{"compound": "chalcopyrite BeGeP2", "system": "phosphorus vacancy", "method": "r2SCAN with HSE06 band edges", "emission linewidth at 300 K for electron capture by the +1 charge state [eV]": 0.27}
{"compound": "strontium vanadium oxide (SrV2O6)", "space_group": "C2/m, no. 12", "system": "substitutional tungsten impurity at the vanadium site", "method": "r2SCAN with HSE06 band edges", "remark": "further charges may be stable; The perfect crystal gains by a distortion that a defect or a carrier set off in another calculation, so it is probably unstable at 0 K, and these numbers are for the undistorted form", "emission FWHM at 300 K for hole capture in charge state 0 [eV]": 0.59}
{"compound": "magnesium zinc oxide (MgZn2O3)", "space_group": "Imm2, no. 44", "system": "oxygen vacancy, Wyckoff position 4d (0, 0.17, 0.75)", "method": "r2SCAN with HSE06 band edges", "remark": "further charges may be stable", "emission FWHM at 300 K for hole capture in charge state 0 [eV]": 0.56}
{"compound": "NaPrTe2", "space_group": "Fd-3m", "system": "Te vacancy", "method": "r2SCAN+rVV10 with HSE06 band edges", "remark": "further charges may be stable", "emission FWHM at 300 K for hole capture in charge state +1 [eV]": 0.37}
{"compound": "Sr3GeO5", "space_group": "P4/ncc", "system": "Al on Ge's site", "method": "r2SCAN with HSE06 band edges", "remark": "further charges may be stable", "emission linewidth at 300 K for electron capture by the 0 charge state [eV]": 0.59}
{"compound": "aluminum arsenide (AlAs)", "system": "substitutional vanadium impurity at the aluminum site", "method": "HSE06", "emission FWHM at 300 K for hole capture in charge state -1 [eV]": 0.26}
{"compound": "Mg4P6N12S", "space_group": "I-43m, no. 217", "system": "nitrogen self-interstitial", "method": "r2SCAN with HSE06 band edges", "emission FWHM at 300 K for hole capture in charge state -1 [eV]": 0.71}
{"compound": "Li3AlF6", "space_group": "Pna21", "system": "O on F's site, site 4a at 0.01 0.41 0.66", "method": "r2SCAN with HSE06 band edges", "emission linewidth at 300 K for electron capture by the 0 charge state [eV]": 0.99}